Calculations on Ce3PuRb4S8 (R-3m) with HSE06 yield a calculated band gap of 2.57 eV.
With r2SCAN, we obtain for CaGeIn (C2/m) a mean interband ε2 from 800 to 2500 nm of 20.